First-principles data

URuB4 (space group Cmmm); BEEF-vdW; density of states within about 0.4 eV of the Fermi level 0.957 states/eV per atom
Cu2CdGeSe4 (space group Pmn21), (010) surface, 13.7 Å film; PBEsol+D3(BJ); ionization potential 4.88 eV